DFT results

With r2SCAN, we obtain for NaMnSb (space group P4/nmm) an average volume per atom of 26.4 Å³/atom.